DFT results

Within DFT (r2SCAN), PbIn2O4 (Fd-3m) is found to have a V/N of 15 Å3/atom. Within r2SCANh, Ca8Ge15HgO40 (Cm, no. 8) is found to have a calculated energy gap of 2.4 eV. Within DFT (r2SCAN), magnesium platinum vanadium oxide (Mg7PtV16O48) (P-1, no. 2) is found to have a V/N of 11 Å3/atom. Within DFT (r2SCAN), the (310) face of Ba4LaSbSe4 (I4/m, no. 87) is found to have an ionization potential (IP) of 3.5 eV. indium zirconium nitride (InZr3N2) (P63/mmc, no. 194) was studied in DFT (r2SCAN), where its D_calc equals 7.39 g/cc, its energy above the convex hull of competing phases equals 26 meV atom⁻¹, its cohesion energy equals 6.28 eV/atom and its N(E_F) equals 0.48 per eV per atom. Within r2SCAN+rVV10, the (011) surface of CuGaTeSe (I212121) is found to have a surface energy γ of 0.6 J m⁻². double perovskite LiBa2ReO6 (Fm-3m) was studied in hybrid DFT (HSE06), where its calculated energy gap equals 3.2 eV. AsCs3O3 (R-3c, no. 167) was studied in r2SCAN0, where its calculated E_g (direct) equals 4.23 eV, its calculated band gap including spin-orbit coupling equals 4.15 eV, its D_calc equals 4.57 g/cc and its energy above the convex hull of competing phases equals 66 meV atom⁻¹.